Computed values

Mg3Zn11O14 [R3]
functional: the study of doping limits (r²SCAN+rVV10, against HSE06's band edges)
n-type doping limit below the CBM: -0.01 eV
p-type dopability limit above the valence band edge: 0.63 eV

Ba2AgTaO5 [Cmcm]
functional: the study of doping limits (r²SCAN, against HSE06's band edges)
n-type doping limit below the CBM: 1.49 eV

K15In7Ir8O30 [C2/m]
functional: the study of doping limits (r²SCAN, against HSE06's band edges)
n-type doping limit below the CBM: 2.26 eV
p-type dopability limit above the valence band edge: -1.04 eV

Ge5Si11 [P1]
functional: the study of doping limits (r²SCAN, against HSE06's band edges)
n-type doping limit below the CBM: -0.91 eV
p-type dopability limit above the valence band edge: -1.51 eV
min(n-type doping limit below CBM, p-type doping limit above VBM): -1.51 eV

Ge2Si17 [Imma]
functional: the study of doping limits (r²SCAN, against HSE06's band edges)
n-type doping limit below the CBM: -1.10 eV
p-type dopability limit above the valence band edge: -1.80 eV

Cs3NbTe4 [Pnma]
functional: the study of doping limits (r²SCAN, against HSE06's band edges)
n-type doping limit below the CBM: -0.37 eV

Ga5AlSb5As [Pmm2]
functional: the study of doping limits (r²SCAN+rVV10, against HSE06's band edges)
n-type doping limit below the CBM: -0.13 eV
p-type dopability limit above the valence band edge: -0.88 eV

SrBi4S7 [Cm]
functional: the study of doping limits (r²SCAN+rVV10, against HSE06's band edges)
n-type doping limit below the CBM: 0.28 eV
p-type dopability limit above the valence band edge: 0.96 eV